Computed values

Ni₁₃Ir₃ (space group Amm2) | r²SCAN | G-modulus 108 GPa | elastic modulus (E) 280 GPa
GaSi₄Te (space group R3m) | r2SCAN+D4 | G-modulus 32 GPa | elastic modulus (E) 79 GPa
RaSnO₃ (space group Pm3̄m) | r2SCAN+rVV10 | G-modulus 103 GPa | elastic modulus (E) 253 GPa
Gd3Lu4ScH8O8 (space group P-4m2) | r²SCAN | G-modulus 79 GPa | elastic modulus (E) 200 GPa
Hf₂TaNbC₄ (space group P2/m) | r²SCAN | G-modulus 214 GPa | elastic modulus (E) 514 GPa
Cs₂Ni₉In₇Sb₄ (space group R3̄m) | r2SCAN+rVV10 | G-modulus 25 GPa | elastic modulus (E) 64 GPa
reedmergnerite (NaSi₃BO₈) | r2SCAN+rVV10 | G-modulus 47 GPa | elastic modulus (E) 117 GPa
ordered Mg₀.₇₅Zn₀.₂₅O (space group Cm) | r²SCAN | G-modulus 116 GPa | elastic modulus (E) 284 GPa